Computed values

Formula, Case, Theory, Remark, Quadrupole coupling C_Q of ¹¹⁵In [MHz]
a-InGaZnO4, "In atom (bonded to 5 O at 2.07 to 2.37 Å), pristine, quenched model 3", r2SCAN with semicore states, "such values missed their lab check, which had only other elements; a learned potential made the glass", 159